Simulation summary

Formula	Symmetry	System	Theory	Remark	Result
Al$_{2}$Pt	Fm$\bar{3}$m, #225	platinum-site tin, chemical potentials bounded by the elemental phases or spontaneous vacancy formation, competing compounds not considered	optB86b-vdW on r2SCAN geometries	not checked against measurements	solution energy (Pt-rich, Sn from bulk Sn) 2.76 eV; solution energy (Al-rich, Sn from bulk Sn) 0.11 eV
precursor complex in the gas-phase ligand metathesis of RhCl(PF₃)₂ with SiH(CH₃)₃ giving RhH(PF₃)₂ and SiCl(CH₃)₃	-	singlet state	ωB97X-D3(BJ)	-	Rh-Cl distance (bond that the reaction breaks) 2.33 Å; Rh-Cl Mayer bond order (bond that the reaction breaks) 0.74; Si-H distance (bond that the reaction breaks) 1.61 Å; Si-H Mayer bond order (bond that the reaction breaks) 0.53; Rh-H distance (bond that the reaction forms) 1.70 Å; Rh-H Mayer bond order (bond that the reaction forms) 0.41
hydroxylated wurtzite ZnO(0001) surface with 5.6 OH per nm² in bridge sites	-	adsorbed product of the step OH* + AcOH → OAc* + H2O, adsorption density 0.92 nm⁻²	r2SCAN on r2SCAN+rVV10 geometries	the slab has an unscreened polarization field; the product may have lower forms	shift of the vacuum level by the adsorbate (relative to the adsorbate-free surface) 0.61 eV
the gas-phase ligand exchange Mo(CH3)Cl4 + Al(CH3)3 → Mo(CH3)2Cl3 + Al(CH3)2Cl	-	-	ωB97M-V//ωB97X-D3(BJ)	-	Eckart tunneling factor at the highest transition state (100 °C) 1; Eckart tunneling factor at the highest transition state (200 °C) 1; Eckart tunneling factor at the highest transition state (300 °C) 1; Eckart tunneling factor at the highest transition state (400 °C) 1
aqueous cleavage of the Si-H bond of SiH(CH3)2-H (a cluster model of hydrogen-rich SiC or SiCO) by water	-	direct mechanism in pure water, no adduct, 3 extra explicit H2O	DLPNO-CCSD(T)/CBS//B3LYP-D4 plus ωB97M-V/SMD solvation	this method missed its lab check	Gibbs energy of the reactant complex relative to the separated reactants (25 °C) 23.1 kJ/mol; Gibbs energy of the transition state relative to the separated reactants (Si-O forms, Si-H breaks and 4 H transfers, 25 °C) 164.2 kJ/mol; Gibbs energy of the product complex relative to the separated reactants (25 °C) -55.0 kJ/mol
polar Pca2₁ HfO$_{2}$ with cation-site fractions of 6.25% Ba and 6.25% W	-	fully relaxed, single Hf$_{28}$Ba$_{2}$W$_{2}$O$_{64}$ SQS	DFT-LDA	not checked against measurements	mean optical permittivity 5.34
amorphous SiBCN with 8 at.% H (Si$_{28}$B$_{24}$N$_{54}$C$_{8}$H$_{10}$ model)	-	reaction B-N + CH3OH → B-OCH3 + H-N of one molecule with one B-N bond, for one 1.45 Å bond chosen for a low-energy transition state, attacked B bonded to 3 N, leaving N bonded to 1 H and 2 B at 104° and 118° to that bond	r2SCAN+rVV10	barely checked against measurements; the glass is a bond-switching model; this glass's gap and easiest reactions may be those of defects; probably about 0.2 eV too low, to judge by coupled cluster on molecules; the attacked bond doesn't fully break	transition-state energy (relative to the free gas and the empty glass) -0.73 eV
Nb$_{4}$N$_{3}$	I4/mmm, #139	niobium-site titanium, lowest-energy inequivalent site, rich limits bounded by the elemental phases or spontaneous vacancy formation, competing compounds not considered	RPBE on r2SCAN geometries	not checked against measurements	solution energy (Nb-rich, Ti from bulk Ti) -1.20 eV; solution energy (N-rich, Ti from bulk Ti) -2.57 eV
Zr$_{2}$Si	I4/mcm, #140	zirconium–silicon divacancy	r2SCAN meta-GGA	not checked against measurements; its lowest form is 2 × Si vacancy plus Si on Zr's site; uses lower magnetic states in which it wasn't relaxed	migration volume (along c) 4.1 Å³; Vineyard attempt frequency (along c) 18 THz
α-cristobalite SiO2(101) with 4.9 single silanols per nm²	-	band of the Si-O stretch of OH bonded to Ru and Si (one mode per cell) at the reacting site before the step O-Ru(EtCp)* + N2H4 → O-Ru(NHNH2)* + EtCpH (earlier: Ru(EtCp)(dmpd) binds at O-H and loses dmpd as Hdmpd; dmpd = 2,4-dimethylpentadienyl), 1.6 nm² cell	rev-vdW-DF2	not checked against measurements	infrared intensity (per cell, field normal to the surface) 15 km/mol
the reaction Si2H6* → SiH3SiH2* + H* on Si-terminated tetragonal MoSi2(112) precovered with 1.8 C6H6 per nm²	-	1.65 nm² cell	harmonic transition-state theory on RPBE//rev-vdW-DF2	DFT didn't follow the whole path	log10 of the reaction probability per collision from the gas (300 °C, if the layer doesn't block it) -10.5
HfSiO4	I41/amd	vacancy of O next to a vacancy of O, charge -2	r2SCAN meta-GGA	the vacancy's electrons may be shared out unevenly	Bader charge of O (one atom 4.2 Å from the defect's centre) -1.49 e
Al$_{3}$Os$_{2}$	I4/mmm, #139	freestanding (101) thin film (t = 3.09 nm), 51 atomic planes, both surfaces truncated at the Al plane 0.59 Å above the next Al plane	PBEsol on rescaled r2SCAN geometries	functionals differ widely on its moments	largest atomic magnetic moment 0.00 μB
amorphous In-Zn oxide (In:Zn = 1:1)	-	O atom (bonded to 2 In and 1 Zn; 3.69 Å from the defect) at an O vacancy holding one H (charge -1; as H on metal; the missing O was bonded to 3 In; nearest metals In at 2.1 Å, In at 2.2 Å, In at 2.3 Å, Zn at 3.1 Å and Zn at 3.2 Å)	HSE06 on r2SCAN geometries	such values missed their lab check; a learned potential made the glass; it may ionize in a larger cell; metals trap two of the electrons, and in HSE06 such forms are almost never as stable as charge +1	quadrupole coupling C_Q of ¹⁷O 5.17 MHz
clean (10$\bar{1}$0) facet of AlN	-	ordered monolayer of the alcohol C8H18O (R-OH → RO* + H*, R = octyl, H* on a surface anion), coverage 2.59 molecules nm⁻², 2 per surface cell	BEEF-vdW on rev-vdW-DF2 geometries	not checked against measurements	reaction energy per molecule (from the uncoated surface and the gas, negative if favourable) -3.39 eV
single Si atom on a pristine freestanding h-BN monolayer	-	-	transition-state theory on r2SCAN+rVV10	not checked against measurements; bonds of the sheet break open; the atom probably desorbs more easily than it passes; assumes that the spin changes freely; rough, by a factor of ten or more; no tunnelling	log10 of the rate of crossing the barrier through the sheet in s⁻¹ (from where it lands, 25 °C) -81.5; log10 of the prefactor for crossing the barrier through the sheet in s⁻¹ (from where it lands, 25 °C) 11.0; log10 of the rate of crossing the barrier through the sheet in s⁻¹ (from where it lands, 400 °C) -29.8; log10 of the prefactor for crossing the barrier through the sheet in s⁻¹ (from where it lands, 400 °C) 11.2
CHCCCHO(a) → CHCCCO(a) + H(a) on the Ir(100) facet	-	-	r2SCAN+rVV10//rev-vdW-DF2	the same calculation in rev-vdW-DF2 missed its lab check	activation barrier from the adsorbed reactant 0.79 eV
amorphous 3:1:1 indium-gallium-zinc oxide	-	O atom (bonded to 1 In and 2 Zn; 3.22 Å from the defect) at interstitial H (charge -1; as H on metal; nearest metals In at 1.9 Å, In at 1.9 Å, Ga at 3.2 Å, Ga at 3.3 Å and Ga at 3.3 Å)	HSE06 on r2SCAN geometries	such values missed their lab check; a learned potential made the glass; usually not the lowest form at this charge	quadrupole coupling C_Q of ¹⁷O 5.23 MHz
zinc-blende SiGe	F-43m	Pt on Si's site, an ordered alloy, charge +2, atom: Si with 4 Ge at 2.39 to 2.42 Å, 4.0 Å from the defect	HSE06 ΔSCF on r2SCAN geometries	such values missed their lab check; one k-point can split like atoms by about 0.3 eV; the frozen core may make Si's shifts 10 to 20% too large	core-level Si 2p binding-energy shift (relative to the perfect crystal) 0.44 eV
ZrSi$_{2}$	Cmcm, #63	freestanding 0.93-nm-diameter nanowire oriented along the [100] direction, 15 atoms/cell, cell formula Zr$_{5}$Si$_{10}$	RPBE on rescaled r2SCAN geometries	partly reconstructed from the ideal cut; its moments gain little, and may vanish with more k-points	largest atomic magnetic moment 0.17 μB; lowest atomic magnetic moment (negative if opposed to the largest) 0.00 μB; net sum of the atomic magnetic moments (per 15-atom cell) 0.54 μB
initially bare NbN(100), after replacing 7.7 N per nm² by O	-	removal of one surface atom as NbO2(g), 0.78 nm² cell	rev-vdW-DF2//r2SCAN+rVV10	not checked against measurements; a rebuilt layer, which a real surface needn't reach; an upper bound	removal energy (at the easiest site found, with any ligands taken from the surface) 7.06 eV
AlInP$_{2}$	P$\bar{4}$m2, #115	iron interstitial	r2SCAN with HSE06 band edges	a lower state may be missing; less sure for a partly filled d or f shell	transition level above valence band (+2/+1) 0.66 eV; transition level below conduction band (+2/+1) 1.60 eV; transition level above valence band (+1/0) 1.55 eV; transition level below conduction band (+1/0) 0.71 eV
the reaction HCOOH* → COOH* + H* on Rh(100)	-	-	harmonic transition-state theory on rev-vdW-DF2	this method missed its lab check on barriers	log10 of the forward rate constant in s⁻¹ (200 °C) 10.2; log10 of the forward rate constant in s⁻¹ (300 °C) 10.4; log10 of the forward rate constant in s⁻¹ (400 °C) 10.5; log10 of the backward rate constant in s⁻¹ (300 °C, per site at unit coverages) 3.7; log10 of the reaction probability per collision from the gas (300 °C) -0.1
interstitial Ti in amorphous SiO$_{2}$	-	net charge +2, mean of per-cell minimum-energy sites	r2SCAN meta-GGA	a learned potential made the glass	Bader charge of Ti 1.60 e; net spin moment 2 μB